Simulation summary

rhombohedral BiAlO3 was studied in DFT-r2SCAN, where its lattice contribution to the thermal conductivity along a at room temperature (Boltzmann transport, r2SCAN functional) equals 4.59 W/mK, its κ_lat,b (300 K, BTE, r2SCAN) equals 4.59 W/mK, its r2SCAN BTE lattice thermal conductivity along c at room temperature equals 4.80 W/mK, its mean free path above which phonons carry half of the heat at room temperature (Boltzmann transport, r²SCAN) equals 40.0 nm, its average lattice thermal conductivity κL at room temperature without isotope scattering (Boltzmann transport equation, r2SCAN) equals 4.66 W/mK and its fractional four-phonon contribution to the inverse lifetime of heat-carrying phonons at room temperature from Boltzmann transport theory at the r2SCAN level equals 16.1 %.

tetragonal AgGa2AsSe2 (space group I-4m2) was studied in r2SCAN+rVV10, where its lattice contribution to the thermal conductivity along a at room temperature (Boltzmann transport, r2SCAN functional) equals 2.23 W/mK, its κ_lat,b (300 K, BTE, r2SCAN) equals 2.23 W/mK, its r2SCAN BTE lattice thermal conductivity along c at room temperature equals 0.77 W/mK, its mean free path above which phonons carry half of the heat at room temperature (Boltzmann transport, r²SCAN) equals 9.7 nm, its average lattice thermal conductivity κL at room temperature without isotope scattering (Boltzmann transport equation, r2SCAN) equals 1.76 W/mK and its fractional four-phonon contribution to the inverse lifetime of heat-carrying phonons at room temperature from Boltzmann transport theory at the r2SCAN level equals 25.8 %.

Within DFT-r2SCAN, orthorhombic Zn2VN3 (space group Cmc21) is found to have a lattice contribution to the thermal conductivity along a at room temperature (Boltzmann transport, r2SCAN functional) of 27.16 W/mK, a κ_lat,b (300 K, BTE, r2SCAN) of 26.98 W/mK, a r2SCAN BTE lattice thermal conductivity along c at room temperature of 28.60 W/mK, a mean free path above which phonons carry half of the heat at room temperature (Boltzmann transport, r²SCAN) of 286.8 nm, an average lattice thermal conductivity κL at room temperature without isotope scattering (Boltzmann transport equation, r2SCAN) of 28.56 W/mK and a fractional four-phonon contribution to the inverse lifetime of heat-carrying phonons at room temperature from Boltzmann transport theory at the r2SCAN level of 6.2 %.

Within DFT-r2SCAN, Ca2Cd3Se4S (space group I-4m2) is found to have a lattice contribution to the thermal conductivity along a at room temperature (Boltzmann transport, r2SCAN functional) of 3.58 W/mK, a κ_lat,b (300 K, BTE, r2SCAN) of 3.58 W/mK, a r2SCAN BTE lattice thermal conductivity along c at room temperature of 1.42 W/mK, a mean free path above which phonons carry half of the heat at room temperature (Boltzmann transport, r²SCAN) of 20.1 nm, an average lattice thermal conductivity κL at room temperature without isotope scattering (Boltzmann transport equation, r2SCAN) of 2.90 W/mK and a fractional four-phonon contribution to the inverse lifetime of heat-carrying phonons at room temperature from Boltzmann transport theory at the r2SCAN level of 18.2 %.

orthorhombic Cu2CdSiS4 (space group Pmn21) was studied in DFT-r2SCAN, where its lattice contribution to the thermal conductivity along a at room temperature (Boltzmann transport, r2SCAN functional) equals 4.34 W/mK, its κ_lat,b (300 K, BTE, r2SCAN) equals 3.34 W/mK, its r2SCAN BTE lattice thermal conductivity along c at room temperature equals 4.32 W/mK, its mean free path above which phonons carry half of the heat at room temperature (Boltzmann transport, r²SCAN) equals 144.6 nm, its average lattice thermal conductivity κL at room temperature without isotope scattering (Boltzmann transport equation, r2SCAN) equals 4.04 W/mK and its fractional four-phonon contribution to the inverse lifetime of heat-carrying phonons at room temperature from Boltzmann transport theory at the r2SCAN level equals 14.0 %.

Within DFT-r2SCAN, SrZnPF (space group P4/nmm) is found to have a lattice contribution to the thermal conductivity along a at room temperature (Boltzmann transport, r2SCAN functional) of 6.75 W/mK, a κ_lat,b (300 K, BTE, r2SCAN) of 6.75 W/mK, a r2SCAN BTE lattice thermal conductivity along c at room temperature of 4.46 W/mK, a mean free path above which phonons carry half of the heat at room temperature (Boltzmann transport, r²SCAN) of 31.6 nm, an average lattice thermal conductivity κL at room temperature without isotope scattering (Boltzmann transport equation, r2SCAN) of 6.06 W/mK and a fractional four-phonon contribution to the inverse lifetime of heat-carrying phonons at room temperature from Boltzmann transport theory at the r2SCAN level of 7.5 %.

Within DFT-r2SCAN, cubic CuCoMn4S8 (space group F-43m) (remark: without scattering by electrons or spins; metallic, and in good metals electrons carry most of the heat; the lattice part leaves out scattering by electrons, so may be too high) is found to have a lattice contribution to the thermal conductivity along a at room temperature (Boltzmann transport, r2SCAN functional) of 9.13 W/mK, a κ_lat,b (300 K, BTE, r2SCAN) of 9.13 W/mK, a r2SCAN BTE lattice thermal conductivity along c at room temperature of 9.13 W/mK, an average lattice thermal conductivity κL at room temperature without isotope scattering (Boltzmann transport equation, r2SCAN) of 9.15 W/mK and a r2SCAN-BTE phonon thermal conductivity at room temperature, maximised over all directions of 9.13 W/mK.

kyawthuite (bismuth antimonate) was studied in DFT-r2SCAN, where its lattice contribution to the thermal conductivity along a at room temperature (Boltzmann transport, r2SCAN functional) equals 8.41 W/mK, its κ_lat,b (300 K, BTE, r2SCAN) equals 6.70 W/mK, its r2SCAN BTE lattice thermal conductivity along c at room temperature equals 9.43 W/mK, its mean free path above which phonons carry half of the heat at room temperature (Boltzmann transport, r²SCAN) equals 31.6 nm, its average lattice thermal conductivity κL at room temperature without isotope scattering (Boltzmann transport equation, r2SCAN) equals 7.81 W/mK and its fractional four-phonon contribution to the inverse lifetime of heat-carrying phonons at room temperature from Boltzmann transport theory at the r2SCAN level equals 9.8 %.

Within DFT-r2SCAN, trigonal La2SeS2 (space group P-3m1) is found to have a lattice contribution to the thermal conductivity along a at room temperature (Boltzmann transport, r2SCAN functional) of 2.63 W/mK, a κ_lat,b (300 K, BTE, r2SCAN) of 2.63 W/mK, a r2SCAN BTE lattice thermal conductivity along c at room temperature of 2.86 W/mK, a mean free path above which phonons carry half of the heat at room temperature (Boltzmann transport, r²SCAN) of 19.0 nm, an average lattice thermal conductivity κL at room temperature without isotope scattering (Boltzmann transport equation, r2SCAN) of 2.72 W/mK and a fractional four-phonon contribution to the inverse lifetime of heat-carrying phonons at room temperature from Boltzmann transport theory at the r2SCAN level of 9.7 %.

monoclinic NaTa3O8 (space group P21/c) was studied in DFT-r2SCAN, where its lattice contribution to the thermal conductivity along a at room temperature (Boltzmann transport, r2SCAN functional) equals 3.16 W/mK, its κ_lat,b (300 K, BTE, r2SCAN) equals 4.96 W/mK, its r2SCAN BTE lattice thermal conductivity along c at room temperature equals 2.81 W/mK, its mean free path above which phonons carry half of the heat at room temperature (Boltzmann transport, r²SCAN) equals 36.5 nm, its average lattice thermal conductivity κL at room temperature without isotope scattering (Boltzmann transport equation, r2SCAN) equals 3.59 W/mK and its fractional four-phonon contribution to the inverse lifetime of heat-carrying phonons at room temperature from Boltzmann transport theory at the r2SCAN level equals 4.9 %.

Within DFT-r2SCAN, monoclinic SrCaTi2Ge2O10 (space group P21) is found to have a lattice contribution to the thermal conductivity along a at room temperature (Boltzmann transport, r2SCAN functional) of 3.42 W/mK, a κ_lat,b (300 K, BTE, r2SCAN) of 3.27 W/mK, a r2SCAN BTE lattice thermal conductivity along c at room temperature of 2.90 W/mK, a mean free path above which phonons carry half of the heat at room temperature (Boltzmann transport, r²SCAN) of 15.6 nm, an average lattice thermal conductivity κL at room temperature without isotope scattering (Boltzmann transport equation, r2SCAN) of 3.29 W/mK and a fractional four-phonon contribution to the inverse lifetime of heat-carrying phonons at room temperature from Boltzmann transport theory at the r2SCAN level of 6.8 %.

Within DFT-r2SCAN, orthorhombic La2HfO5 (space group Pnma) is found to have a lattice contribution to the thermal conductivity along a at room temperature (Boltzmann transport, r2SCAN functional) of 3.77 W/mK, a κ_lat,b (300 K, BTE, r2SCAN) of 8.69 W/mK, a r2SCAN BTE lattice thermal conductivity along c at room temperature of 3.74 W/mK, a mean free path above which phonons carry half of the heat at room temperature (Boltzmann transport, r²SCAN) of 56.0 nm, an average lattice thermal conductivity κL at room temperature without isotope scattering (Boltzmann transport equation, r2SCAN) of 5.41 W/mK and a fractional four-phonon contribution to the inverse lifetime of heat-carrying phonons at room temperature from Boltzmann transport theory at the r2SCAN level of 4.3 %.

trigonal Ca4Ta2O9 (space group P-3c1) was studied in DFT-r2SCAN, where its lattice contribution to the thermal conductivity along a at room temperature (Boltzmann transport, r2SCAN functional) equals 4.74 W/mK, its κ_lat,b (300 K, BTE, r2SCAN) equals 4.74 W/mK, its r2SCAN BTE lattice thermal conductivity along c at room temperature equals 5.08 W/mK, its mean free path above which phonons carry half of the heat at room temperature (Boltzmann transport, r²SCAN) equals 44.0 nm, its average lattice thermal conductivity κL at room temperature without isotope scattering (Boltzmann transport equation, r2SCAN) equals 4.90 W/mK and its fractional four-phonon contribution to the inverse lifetime of heat-carrying phonons at room temperature from Boltzmann transport theory at the r2SCAN level equals 3.8 %.

Within DFT-r2SCAN, orthorhombic Pr3GaSe2 (space group Immm) (remark: without scattering by electrons; metallic, and in good metals electrons carry most of the heat; the lattice part leaves out scattering by electrons, so may be too high) is found to have a lattice contribution to the thermal conductivity along a at room temperature (Boltzmann transport, r2SCAN functional) of 13.38 W/mK, a κ_lat,b (300 K, BTE, r2SCAN) of 17.39 W/mK, a r2SCAN BTE lattice thermal conductivity along c at room temperature of 11.90 W/mK, an average lattice thermal conductivity κL at room temperature without isotope scattering (Boltzmann transport equation, r2SCAN) of 14.37 W/mK and a r2SCAN-BTE phonon thermal conductivity at room temperature, maximised over all directions of 17.39 W/mK.

Within DFT-r2SCAN, rhombohedral CdAl4As4S (space group R3m) is found to have a lattice contribution to the thermal conductivity along a at room temperature (Boltzmann transport, r2SCAN functional) of 25.65 W/mK, a κ_lat,b (300 K, BTE, r2SCAN) of 25.65 W/mK, a r2SCAN BTE lattice thermal conductivity along c at room temperature of 8.72 W/mK, a mean free path above which phonons carry half of the heat at room temperature (Boltzmann transport, r²SCAN) of 93.1 nm, an average lattice thermal conductivity κL at room temperature without isotope scattering (Boltzmann transport equation, r2SCAN) of 20.24 W/mK and a fractional four-phonon contribution to the inverse lifetime of heat-carrying phonons at room temperature from Boltzmann transport theory at the r2SCAN level of 13.9 %.

Within DFT-r2SCAN, monoclinic Ag2InAlSe2S2 (space group C2) is found to have a lattice contribution to the thermal conductivity along a at room temperature (Boltzmann transport, r2SCAN functional) of 0.55 W/mK, a κ_lat,b (300 K, BTE, r2SCAN) of 0.45 W/mK, a r2SCAN BTE lattice thermal conductivity along c at room temperature of 0.64 W/mK, a mean free path above which phonons carry half of the heat at room temperature (Boltzmann transport, r²SCAN) of 5.4 nm, an average lattice thermal conductivity κL at room temperature without isotope scattering (Boltzmann transport equation, r2SCAN) of 0.54 W/mK and a fractional four-phonon contribution to the inverse lifetime of heat-carrying phonons at room temperature from Boltzmann transport theory at the r2SCAN level of 36.0 %.

orthorhombic K2Zn3SiAs4 (space group C222) was studied in DFT-r2SCAN, where its lattice contribution to the thermal conductivity along a at room temperature (Boltzmann transport, r2SCAN functional) equals 1.79 W/mK, its κ_lat,b (300 K, BTE, r2SCAN) equals 0.61 W/mK, its r2SCAN BTE lattice thermal conductivity along c at room temperature equals 1.72 W/mK, its mean free path above which phonons carry half of the heat at room temperature (Boltzmann transport, r²SCAN) equals 11.4 nm, its average lattice thermal conductivity κL at room temperature without isotope scattering (Boltzmann transport equation, r2SCAN) equals 1.38 W/mK and its fractional four-phonon contribution to the inverse lifetime of heat-carrying phonons at room temperature from Boltzmann transport theory at the r2SCAN level equals 12.2 %.

orthorhombic ZrAsTe (space group Immm) was studied in DFT-r2SCAN (remark: without scattering by electrons; metallic, and in good metals electrons carry most of the heat; the lattice part leaves out scattering by electrons, so may be too high), where its lattice contribution to the thermal conductivity along a at room temperature (Boltzmann transport, r2SCAN functional) equals 15.19 W/mK, its κ_lat,b (300 K, BTE, r2SCAN) equals 6.41 W/mK, its r2SCAN BTE lattice thermal conductivity along c at room temperature equals 8.52 W/mK, its average lattice thermal conductivity κL at room temperature without isotope scattering (Boltzmann transport equation, r2SCAN) equals 10.45 W/mK and its r2SCAN-BTE phonon thermal conductivity at room temperature, maximised over all directions equals 15.19 W/mK.

Within DFT-r2SCAN, rhombohedral Ac6NpO12 (space group R-3) (remark: without scattering by spins) is found to have a lattice contribution to the thermal conductivity along a at room temperature (Boltzmann transport, r2SCAN functional) of 4.14 W/mK, a κ_lat,b (300 K, BTE, r2SCAN) of 4.14 W/mK, a r2SCAN BTE lattice thermal conductivity along c at room temperature of 4.71 W/mK, an average lattice thermal conductivity κL at room temperature without isotope scattering (Boltzmann transport equation, r2SCAN) of 4.33 W/mK and a r2SCAN-BTE phonon thermal conductivity at room temperature, maximised over all directions of 4.71 W/mK.

stannite CuZn2InSe4 was studied in DFT-r2SCAN, where its lattice contribution to the thermal conductivity along a at room temperature (Boltzmann transport, r2SCAN functional) equals 8.24 W/mK, its κ_lat,b (300 K, BTE, r2SCAN) equals 8.24 W/mK, its r2SCAN BTE lattice thermal conductivity along c at room temperature equals 8.21 W/mK, its mean free path above which phonons carry half of the heat at room temperature (Boltzmann transport, r²SCAN) equals 118.0 nm, its average lattice thermal conductivity κL at room temperature without isotope scattering (Boltzmann transport equation, r2SCAN) equals 8.34 W/mK and its fractional four-phonon contribution to the inverse lifetime of heat-carrying phonons at room temperature from Boltzmann transport theory at the r2SCAN level equals 14.8 %.

trigonal SrMg2Sb2 (space group P-3m1) was studied in DFT-r2SCAN, where its lattice contribution to the thermal conductivity along a at room temperature (Boltzmann transport, r2SCAN functional) equals 7.80 W/mK, its κ_lat,b (300 K, BTE, r2SCAN) equals 7.80 W/mK, its r2SCAN BTE lattice thermal conductivity along c at room temperature equals 7.05 W/mK, its mean free path above which phonons carry half of the heat at room temperature (Boltzmann transport, r²SCAN) equals 45.1 nm, its average lattice thermal conductivity κL at room temperature without isotope scattering (Boltzmann transport equation, r2SCAN) equals 7.68 W/mK and its fractional four-phonon contribution to the inverse lifetime of heat-carrying phonons at room temperature from Boltzmann transport theory at the r2SCAN level equals 11.8 %.

Within DFT-r2SCAN, tetragonal Ho2Be2SiO7 (space group P-421m) is found to have a lattice contribution to the thermal conductivity along a at room temperature (Boltzmann transport, r2SCAN functional) of 6.81 W/mK, a κ_lat,b (300 K, BTE, r2SCAN) of 6.81 W/mK, a r2SCAN BTE lattice thermal conductivity along c at room temperature of 8.83 W/mK, a mean free path above which phonons carry half of the heat at room temperature (Boltzmann transport, r²SCAN) of 100.8 nm, an average lattice thermal conductivity κL at room temperature without isotope scattering (Boltzmann transport equation, r2SCAN) of 7.50 W/mK and a fractional four-phonon contribution to the inverse lifetime of heat-carrying phonons at room temperature from Boltzmann transport theory at the r2SCAN level of 7.5 %.

monoclinic Mg2Ge2As3P (space group C2) was studied in DFT-r2SCAN, where its lattice contribution to the thermal conductivity along a at room temperature (Boltzmann transport, r2SCAN functional) equals 15.18 W/mK, its κ_lat,b (300 K, BTE, r2SCAN) equals 13.88 W/mK, its r2SCAN BTE lattice thermal conductivity along c at room temperature equals 13.56 W/mK, its mean free path above which phonons carry half of the heat at room temperature (Boltzmann transport, r²SCAN) equals 175.1 nm, its average lattice thermal conductivity κL at room temperature without isotope scattering (Boltzmann transport equation, r2SCAN) equals 14.56 W/mK and its fractional four-phonon contribution to the inverse lifetime of heat-carrying phonons at room temperature from Boltzmann transport theory at the r2SCAN level equals 7.6 %.

zincite (zinc monoxide) was studied in DFT-r2SCAN, where its lattice contribution to the thermal conductivity along a at room temperature (Boltzmann transport, r2SCAN functional) equals 46.57 W/mK, its κ_lat,b (300 K, BTE, r2SCAN) equals 46.57 W/mK, its r2SCAN BTE lattice thermal conductivity along c at room temperature equals 53.28 W/mK, its mean free path above which phonons carry half of the heat at room temperature (Boltzmann transport, r²SCAN) equals 120.3 nm, its average lattice thermal conductivity κL at room temperature without isotope scattering (Boltzmann transport equation, r2SCAN) equals 54.10 W/mK and its fractional four-phonon contribution to the inverse lifetime of heat-carrying phonons at room temperature from Boltzmann transport theory at the r2SCAN level equals 14.0 %. Experiment gives it a thermal conductivity of 60 W/(m K) (wurtzite, in the basal plane) and a thermal conductivity of 54 W/(m K) (single crystal, along c, 300 K).